Computed values

Within PBEsol, lead tin telluride (Pb5SnTe6) [P-3m1] (remark: without LO-TO splitting) is found to have a highest phonon wavenumber at q = 0 (without LO–TO splitting) of 126 cm^-1.
BaSrGa2Al2 [P4mm] was studied in PBEsol (remark: without LO-TO splitting), where its highest phonon wavenumber at q = 0 (without LO–TO splitting) equals 270 cm^-1.
trizinc divanadate [P-1] (P = 15 GPa) was studied in MACE-MPA-0 (machine-learned potential) (remark: without LO-TO splitting), where its highest phonon wavenumber at q = 0 (without LO–TO splitting) equals 853 cm^-1.
VMo6 intermetallic [R-3m] was studied in PBEsol (remark: without LO-TO splitting), where its highest phonon wavenumber at q = 0 (without LO–TO splitting) equals 262 cm^-1.